Calculated properties

| compound | space group | functional | result |
|---|---|---|---|
| BiRh<sub>2</sub>AsS<sub>2</sub> | P2<sub>1</sub> | PBEsol+DMFT | largest long-lived d-shell local moment in the paramagnetic state 0.012 Bohr magnetons; max. instantaneous d moment 1.178 Bohr magnetons |
| V<sub>3</sub>TaTi<sub>2</sub>C<sub>4</sub> | P-3m1 | PBEsol+DMFT | largest long-lived d-shell local moment in the paramagnetic state 0.584 Bohr magnetons; max. instantaneous d moment 1.867 Bohr magnetons; ratio of the quasiparticle effective mass to the band mass 1.541 |
| Cu<sub>4</sub>AgCo<sub>2</sub>Ru | R-3m | PBEsol+DMFT | largest long-lived d-shell local moment in the paramagnetic state 1.380 Bohr magnetons; max. instantaneous d moment 1.768 Bohr magnetons; ratio of the quasiparticle effective mass to the band mass 3.710 |
| PdZrSi | P-62m | PBEsol+DMFT | largest long-lived d-shell local moment in the paramagnetic state 0.008 Bohr magnetons; max. instantaneous d moment 0.792 Bohr magnetons; ratio of the quasiparticle effective mass to the band mass 1.009 |